Simulation summary

Formula  Symmetry  Method  Debye characteristic temperature from elastic data [K]
HfNiCuIn  F-43m  PBEsol  306.2